Computed values

SiO2(101) (α-cristobalite, 4.9 single silanols/nm²), band of the Si-O stretch of OH bonded to Si (mixed with the motion of the slab's own bonds; bend of OH bonded to Si; the higher in wavenumber of 2 such; 5 modes per cell) at the reacting site after the step O-H* + HfCp2Cl2 → O-Hf(C5H5)2Cl* + HCl, A_cell = 1.6 nm² by r²SCAN+rVV10 (remark: the product may have lower forms) → bond length averaged over the stretching bonds 1.621 Å, Cartesian IFC between the bonded atoms in the bond direction 27.6 eV/Å², portion of the band attributable to the stated motion 58 %